Crystal  Space group  Method  Remark  Result  experiment
HfMnPt6  Fm-3m  r2SCAN meta-GGA  -  largest atomic magnetic moment 4.23 μ_B; magnetization 0.00 T; unsigned degree of spin polarisation at E_F 0.00 %; energy advantage of parallel spin alignment over the best alternative arrangement -73 meV per magnetic atom  -
triclinic FeMo₇P₁₆O₅₆  P1̄, No. 2  r2SCAN+U  the magnetic order is undecided  largest atomic magnetic moment 4.13 μ_B; magnetization 0.09 T; energy advantage of parallel spin alignment over the best alternative arrangement -1 meV per magnetic atom  -
rhombohedral Ir₃Fe₂  R3̄m, No. 166  r2SCAN meta-GGA  -  largest atomic magnetic moment 3.08 μ_B; magnetization 0.00 T; unsigned degree of spin polarisation at E_F 0.00 %; energy advantage of parallel spin alignment over the best alternative arrangement -61 meV per magnetic atom  -
tetragonal Cu₁₆PdNi₄₇  I4/mmm, No. 139  r2SCAN meta-GGA  the magnetic order is undecided  largest atomic magnetic moment 0.62 μ_B; magnetization 0.45 T; unsigned degree of spin polarisation at E_F 60 %  -
rhombohedral Cr₂Ba₃O₈  R3̄m, No. 166  r2SCAN+rVV10  the magnetic order is undecided  largest atomic magnetic moment 0.74 μ_B; magnetization 0.00 T  -
cubic VHf₁₅O₃₂  Im3̄m, No. 229  r2SCAN meta-GGA  the magnetic order is undecided  largest atomic magnetic moment 0.94 μ_B; magnetization 0.02 T  -
Ca16NiSi7O32  P1  r2SCAN meta-GGA  -  largest atomic magnetic moment 1.13 μ_B; magnetization 0.03 T  -
rhombohedral MnMgN₂  R3̄m, No. 166  r2SCAN+rVV10  -  largest atomic magnetic moment 2.55 μ_B; magnetization 0.00 T; energy advantage of parallel spin alignment over the best alternative arrangement -42 meV per magnetic atom  -
cubic Bi₃Sc₄  I4̄3d, No. 220  r2SCAN+rVV10  -  largest atomic magnetic moment 0.52 μ_B; magnetization 0.20 T; unsigned degree of spin polarisation at E_F 98 %; energy advantage of parallel spin alignment over the best alternative arrangement 47 meV per magnetic atom  -
orthorhombic La₅Ge₂Bi₂  Cmce, No. 64  r2SCAN+rVV10  the magnetic order is undecided  largest atomic magnetic moment 0.10 μ_B; magnetization 0.03 T; unsigned degree of spin polarisation at E_F 34 %; energy advantage of parallel spin alignment over the best alternative arrangement 1 meV per magnetic atom  -
orthorhombic VBa₃O₆  Cmc2₁, No. 36  r2SCAN meta-GGA  the magnetic order is undecided  largest atomic magnetic moment 0.51 μ_B; magnetization 0.06 T; energy advantage of parallel spin alignment over the best alternative arrangement 1 meV per magnetic atom  -
tetragonal Pd₁₂Mn₃Hf  P4/mmm, No. 123  r2SCAN meta-GGA  the magnetic order is undecided  largest atomic magnetic moment 4.21 μ_B; magnetization 0.00 T; unsigned degree of spin polarisation at E_F 0.00 %; energy advantage of parallel spin alignment over the best alternative arrangement -4 meV per magnetic atom  -
tetragonal Fe₃B  I4̄, No. 82  r2SCAN meta-GGA  -  largest atomic magnetic moment 2.65 μ_B; magnetization 2.15 T; unsigned degree of spin polarisation at E_F 33 %; energy advantage of parallel spin alignment over the best alternative arrangement 127 meV per magnetic atom  saturation magnetisation = 1.62 T (tetragonal, 298 K)
hexagonal Co₄PrB  P6/mmm, No. 191  r2SCAN meta-GGA  4f moments left out; the magnetic order is undecided  largest atomic magnetic moment 1.93 μ_B; magnetization 0.66 T; unsigned degree of spin polarisation at E_F 31 %  saturation moment per atom = 0.85 μB (CeCo4B type, 4.2 K)
Ni15Ti4O24  Cm  r2SCAN meta-GGA  -  largest atomic magnetic moment 1.60 μ_B; magnetization 0.00 T; energy advantage of parallel spin alignment over the best alternative arrangement -139 meV per magnetic atom  -
rhombohedral Sn₂MnZnO₆  R3, No. 146  r2SCAN meta-GGA  -  largest atomic magnetic moment 4.15 μ_B; magnetization 0.00 T; energy advantage of parallel spin alignment over the best alternative arrangement -2 meV per magnetic atom  -